Calculated properties

CsCuMgTe2 in I-4m2 / PBE / calculated band gap 1.6 eV
Sc2Fe3Co in R-3m / PBE / calculated band gap 0.0 eV
PdPt3Se4 in Cmmm / r2SCAN+rVV10 / calculated band gap 0.0 eV
monoclinic As2 K2 Zn1 in C2/c / HSEsol / calculated band gap 1.3 eV